First-principles data

RPBE at r2SCAN's lattice gives a fluorine–phosphorus defect pair (FO–PSi) in low quartz (silica) (charge 0, C1 symmetry, local vibrational mode: the 2nd highest of 3, mainly a stretch of Si-F, in a phonon gap) (remark: its lab check passed, but had no case like this) a wave number within the harmonic approximation of 910 cm-1.
DFT (PBEsol) gives the band of the Si-H stretch of SiH bonded to three Si (one mode per cell) at the reacting site before the step Si-H* + Hf(NEtMe)4 → Si-NEtMe* + HfH(NEtMe)3 on H-saturated Si(100)-2×1 (two H per dimer, one on each Si) (lateral cell size 1.2 nm²) a wave number (harmonic) of 2095 cm-1.
DFT (PBEsol) predicts that the band of the scissor of NH2 bonded to Hf and Si (mixed with the scissor of NH2 bonded to Hf; 4 modes per cell) at the reacting site after the step N-HfCl3* + NH3 → N-HfCl2(NH2)* + HCl (earlier: HfCl4 binds at N-H and loses Cl as HCl) on β-Si3N4(0001) with NH2 and NH coverages of 6.0 and 6.0 nm⁻² (lateral cell size 1.5 nm²) (remark: such values missed their lab check in r2SCAN+rVV10; the product may have lower forms) has an intensity-weighted average harmonic wavenumber of 1480 cm-1.
DFT (PBEsol) predicts that the band of the scissor of OH2 bonded to Al (the lower in wavenumber of 2 such; 2 modes per cell) on AlN(0001) slab with its topmost Al atoms present as 75% Al–OH and 25% Al–H2O (lateral cell size 1.0 nm²) (remark: the slab has an unscreened polarization field) has an intensity-weighted average harmonic wavenumber of 1456 cm-1.
PBEsol at r2SCAN's lattice gives a nitrogen–strontium defect pair (NO–SrHf) in baddeleyite-type hafnium oxide (charge +2, at a 3-fold site of O, C1 symmetry, local vibrational mode: the 2nd highest of 2) (remark: its lab check passed, but had no case like this) a harmonic wavenumber for a supercell of 96 lattice sites with single-k-point sampling of 853 cm-1.
DFT (r2SCAN) gives a carbon–vacancy defect pair (CAl–VO) in α-alumina in R-3c (charge +3, C1 symmetry, local vibrational mode: the 2nd highest of 3) (remark: its lab check passed, but had no case like this) a wave number within the harmonic approximation of 1442 cm-1 and a harmonic LVM frequency (defect carbon as ¹³C instead of ¹²C) of 1401 cm-1.
DFT (PBEsol) predicts that the band of the N-N stretch of NH2 bonded to N and Ru (mixed with the skeletal bend at Ru bonded to N and 9 Ru; one mode per cell) at the reacting site after the step N2H4 → NHNH2* + H* (N2H4 dissociates at a bond to H) on bare ruthenium (0001) substrate (lateral cell size 1.0 nm²) (remark: such values missed their lab check in r2SCAN+rVV10; the product may have lower forms) has a wave number (harmonic) of 917 cm-1.
DFT (PBEsol) predicts that the band of the bend of GeH bonded to three Ge (4 modes per cell) at the reacting site before the step H2S(g) → SH* + H* (at two bonded surface atoms (bare Ge and bare Ge)) on Ge(110) with adsorbed H covering the rest of the surface (lateral cell size 1.4 nm²) has an intensity-weighted average harmonic wavenumber of 541 cm-1.